BEEF-vdW gives SrPd₂Zn (R-3m) a volume of 23 Å³ per atom.

LDA gives As₂SSe₂ (R-3m) a volume of 21 Å³ per atom.